Simulation summary

With DFT (PBEsol), we obtain for the band of the umbrella of CH3 bonded to O (3 modes per cell) at the reacting site after the step O-H* + Hf(OMe)4 → O-Hf(OMe)3* + MeOH on (101) surface of α-cristobalite SiO₂ with 4.9 Q³ silanols/nm² (1.6 nm² cell) (remark: not checked against measurements; the product may have lower forms) an infrared intensity per cell for polarization perpendicular to the surface of 0.6 km/mol.

With DFT (PBEsol), we obtain for the band of the bend of OH bonded to Al and In (the lower in wavenumber of 2 such; one mode per cell) at the reacting site after the step O-AlCl2* + H2O → O-AlCl(OH)* + HCl (earlier: AlCl3 monomer binds at O-H and loses Cl as HCl) on amorphous InGaZnO4 with 6.9 OH per nm² (1.2 nm² cell) (remark: not checked against measurements; one small patch, and a learned potential made the glass; the product may have lower forms) an infrared intensity per cell for polarization perpendicular to the surface of 47 km/mol.

With DFT (PBEsol), we obtain for the band of the antisymmetric Si-C stretch of CH3 bonded to Si (mixed with the rock of CH3 bonded to Si; 2 modes per cell) at the reacting site after the step SiMe3(NMe2) → SiMe3* + NMe2* on adsorbate-free monoclinic HfO₂(1̄11) (1.3 nm² cell) (remark: not checked against measurements; the product may have lower forms) an infrared intensity per cell for polarization perpendicular to the surface of 0.1 km/mol.

With r2SCAN+rVV10, we obtain for the band of the antisymmetric C-H stretch of CH3 bonded to C (mixed with the C-H stretch of CH2 bonded to two C; 2 modes per cell) at the reacting site after the step O-H* + Si(nPr)Cl3 → O-Si(nPr)Cl2* + HCl on hydroxylated α-Al₂O₃(0001) with a bridging OH density of 15.3 nm⁻² (1.4 nm² cell) (remark: not checked against measurements; the product may have lower forms) an infrared intensity per cell for polarization perpendicular to the surface of 11 km/mol.